hybrid DFT (HSE06) run on Si (silicon), B-In pair (B_Si–In_Si), lowest formation energy configuration for each q (remark: the pair may not be bound) finished: minimum principal component of the elastic dipole tensor, charge state -2, Fermi level at the valence band maximum (positive for expansion) = -4.2 eV, P2 (principal elastic dipole components ordered P1 ≤ P2 ≤ P3, positive = expansive), q = -2, EF = E_VBM = -4.2 eV, largest elastic dipole eigenvalue at charge -2, Fermi energy at the valence-band maximum (positive if the lattice expands) = -2.4 eV
DFT (r2SCAN) run on monoclinic hafnium oxide (P21/c), La on the Hf site (La_Hf), lowest formation energy configuration for each q (remark: not checked against measurements) finished: minimum principal component of the elastic dipole tensor, charge state -1, Fermi level at the valence band maximum (positive for expansion) = 13.2 eV, P2 (principal elastic dipole components ordered P1 ≤ P2 ≤ P3, positive = expansive), q = -1, EF = E_VBM = 19.8 eV, largest elastic dipole eigenvalue at charge -1, Fermi energy at the valence-band maximum (positive if the lattice expands) = 25.5 eV
DD-r2SCAN run on 4H-silicon carbide, B-B pair (B_Si–B_Si), lowest formation energy configuration for each q (remark: not checked against measurements) finished: minimum principal component of the elastic dipole tensor, charge state -1, Fermi level at the valence band maximum (positive for expansion) = -18.6 eV, P2 (principal elastic dipole components ordered P1 ≤ P2 ≤ P3, positive = expansive), q = -1, EF = E_VBM = -15.7 eV, largest elastic dipole eigenvalue at charge -1, Fermi energy at the valence-band maximum (positive if the lattice expands) = -9.2 eV
DFT (r2SCAN) run on m-zirconia, interstitial N atom (N_i), at the global minimum of its migration energy profile (remark: not checked against measurements) finished: minimum principal component of the elastic dipole tensor, charge state +3, Fermi level at the valence band maximum (positive for expansion) = 3.5 eV, P2 (principal elastic dipole components ordered P1 ≤ P2 ≤ P3, positive = expansive), q = +3, EF = E_VBM = 10.3 eV, largest elastic dipole eigenvalue at charge +3, Fermi energy at the valence-band maximum (positive if the lattice expands) = 16.3 eV
RPBE run on B31 nickel monosilicide, W-vacancy pair (W_Ni–V_Ni), at the global minimum of its migration energy profile (remark: a rival form or path lies close; not checked against measurements) finished: minimum principal component of the elastic dipole tensor (positive = expansive) = -0.5 eV, intermediate principal elastic dipole component (sign convention: positive = expansive) = 3.7 eV, P1 (elastic dipole principal values ordered P1 ≥ P2 ≥ P3, positive for dilatation of the crystal) = 6.6 eV
hybrid DFT (HSE06) run on GaN (gallium nitride), Co on the Ga site (Co_Ga), lowest formation energy configuration for each q (remark: not checked against measurements) finished: lowest principal elastic dipole moment at charge 0 (positive sign: defect expands the lattice) = -0.6 eV, intermediate eigenvalue of the elastic dipole tensor in charge state 0 (positive for lattice expansion) = -0.4 eV, maximum eigenvalue of the elastic dipole tensor Pij for q = 0 (positive = expansive) = 0.8 eV
hybrid DFT (HSE06) run on α-quartz SiO2 (P3221), N on O's site next to interstitial F, in its lowest form at each charge (remark: the supercell may bias an open shell's anisotropy; not checked against measurements) finished: minimum principal component of the elastic dipole tensor, charge state +1, Fermi level at the valence band maximum (positive for expansion) = 0.2 eV, P2 (principal elastic dipole components ordered P1 ≤ P2 ≤ P3, positive = expansive), q = +1, EF = E_VBM = 2.2 eV, largest elastic dipole eigenvalue at charge +1, Fermi energy at the valence-band maximum (positive if the lattice expands) = 3.0 eV
HSEsol run on α-alumina (R-3c), Y on the Al site (Y_Al), lowest formation energy configuration for each q (remark: not checked against measurements) finished: lowest principal elastic dipole moment at charge 0 (positive sign: defect expands the lattice) = 13.7 eV, intermediate eigenvalue of the elastic dipole tensor in charge state 0 (positive for lattice expansion) = 24.9 eV, maximum eigenvalue of the elastic dipole tensor Pij for q = 0 (positive = expansive) = 24.9 eV
DFT (r2SCAN) run on AlN (aluminum nitride), Si-N pair (Si_Al–N_i), lowest formation energy configuration for each q (remark: not checked against measurements) finished: minimum principal component of the elastic dipole tensor, charge state +1, Fermi level at the valence band maximum (positive for expansion) = 1.7 eV, P2 (principal elastic dipole components ordered P1 ≤ P2 ≤ P3, positive = expansive), q = +1, EF = E_VBM = 7.7 eV, largest elastic dipole eigenvalue at charge +1, Fermi energy at the valence-band maximum (positive if the lattice expands) = 19.8 eV
DFT (r2SCAN) run on diamond (carbon), Al-H pair (Al_C–H_i), lowest formation energy configuration for each q (remark: the pair may not be bound) finished: minimum principal component of the elastic dipole tensor, charge state -1, Fermi level at the valence band maximum (positive for expansion) = 30.9 eV, P2 (principal elastic dipole components ordered P1 ≤ P2 ≤ P3, positive = expansive), q = -1, EF = E_VBM = 34.4 eV, largest elastic dipole eigenvalue at charge -1, Fermi energy at the valence-band maximum (positive if the lattice expands) = 63.7 eV
hybrid DFT (HSE06) run on MgO (Fm-3m), Li on Mg's site next to a vacancy of Mg, in its lowest form at each charge (remark: the supercell may bias an open shell's anisotropy; not checked against measurements) finished: minimum principal component of the elastic dipole tensor, charge state -1, Fermi level at the valence band maximum (positive for expansion) = 1.4 eV, P2 (principal elastic dipole components ordered P1 ≤ P2 ≤ P3, positive = expansive), q = -1, EF = E_VBM = 3.0 eV, largest elastic dipole eigenvalue at charge -1, Fermi energy at the valence-band maximum (positive if the lattice expands) = 3.2 eV
hybrid DFT (HSE06) run on InGaZnO4 (IGZO) (P2/m), W-F pair (W_In–F_i), ordered cation sublattice, most stable configuration taken separately for each charge state (remark: the supercell may bias an open shell's anisotropy; not checked against measurements) finished: minimum principal component of the elastic dipole tensor, charge state +1, Fermi level at the valence band maximum (positive for expansion) = 3.8 eV, P2 (principal elastic dipole components ordered P1 ≤ P2 ≤ P3, positive = expansive), q = +1, EF = E_VBM = 4.4 eV, largest elastic dipole eigenvalue at charge +1, Fermi energy at the valence-band maximum (positive if the lattice expands) = 14.5 eV
DFT (r2SCAN) run on monoclinic gallium oxide, Pd on the Ga site (Pd_Ga), lowest formation energy configuration for each q (remark: not checked against measurements) finished: minimum principal component of the elastic dipole tensor, charge state +1, Fermi level at the valence band maximum (positive for expansion) = 0.5 eV, P2 (principal elastic dipole components ordered P1 ≤ P2 ≤ P3, positive = expansive), q = +1, EF = E_VBM = 2.8 eV, largest elastic dipole eigenvalue at charge +1, Fermi energy at the valence-band maximum (positive if the lattice expands) = 3.1 eV
DFT (PBEsol) run on rutile tin dioxide, F-vacancy pair (F_O–V_O), at the global minimum of its migration energy profile (remark: the pair may not be bound; a rival form or path lies close; not checked against measurements) finished: minimum principal component of the elastic dipole tensor, charge state +3, Fermi level at the valence band maximum (positive for expansion) = -12.1 eV, P2 (principal elastic dipole components ordered P1 ≤ P2 ≤ P3, positive = expansive), q = +3, EF = E_VBM = 9.0 eV, largest elastic dipole eigenvalue at charge +3, Fermi energy at the valence-band maximum (positive if the lattice expands) = 14.5 eV
DD-r2SCAN run on hafnon (hafnium silicate), vacancy-H pair (V_O–H_i), lowest formation energy configuration for each q (remark: the supercell may bias an open shell's anisotropy; a doubtful electronic state; not checked against measurements) finished: minimum principal component of the elastic dipole tensor, charge state -2, Fermi level at the valence band maximum (positive for expansion) = -3.1 eV, P2 (principal elastic dipole components ordered P1 ≤ P2 ≤ P3, positive = expansive), q = -2, EF = E_VBM = 4.1 eV, largest elastic dipole eigenvalue at charge -2, Fermi energy at the valence-band maximum (positive if the lattice expands) = 10.9 eV
hybrid DFT (HSE06) run on ordered Hf0.5Zr0.5O2 (Pc), hafnium–oxygen divacancy (V_Hf–V_O), ordered alloy, ground-state structure in each charge state (remark: the supercell may bias an open shell's anisotropy; not checked against measurements) finished: minimum principal component of the elastic dipole tensor, charge state -3, Fermi level at the valence band maximum (positive for expansion) = 1.8 eV, P2 (principal elastic dipole components ordered P1 ≤ P2 ≤ P3, positive = expansive), q = -3, EF = E_VBM = 13.4 eV, largest elastic dipole eigenvalue at charge -3, Fermi energy at the valence-band maximum (positive if the lattice expands) = 15.2 eV
DFT (r2SCAN) run on Ge (germanium), P-F pair (P_Ge–F_i), lowest formation energy configuration for each q finished: lowest principal elastic dipole moment at charge 0 (positive sign: defect expands the lattice) = 1.4 eV, intermediate eigenvalue of the elastic dipole tensor in charge state 0 (positive for lattice expansion) = 1.4 eV, maximum eigenvalue of the elastic dipole tensor Pij for q = 0 (positive = expansive) = 2.0 eV
DFT (r2SCAN) run on bixbyite In2O3 (Ia-3), interstitial Ru, in the lowest form on its migration path (remark: the supercell may bias an open shell's anisotropy; a doubtful electronic state; not checked against measurements) finished: minimum principal component of the elastic dipole tensor, charge state +2, Fermi level at the valence band maximum (positive for expansion) = 9.9 eV, P2 (principal elastic dipole components ordered P1 ≤ P2 ≤ P3, positive = expansive), q = +2, EF = E_VBM = 9.9 eV, largest elastic dipole eigenvalue at charge +2, Fermi energy at the valence-band maximum (positive if the lattice expands) = 11.1 eV